Formula & Space group & Method & Remark & ΔE$_{f}$ [eV/atom] \\
\hline
In$_{4}$GaAs$_{3}$N$_{2}$ & No. 12 & LDA & doubtful: it includes the strain energy of another functional's geometry & 0.06 \\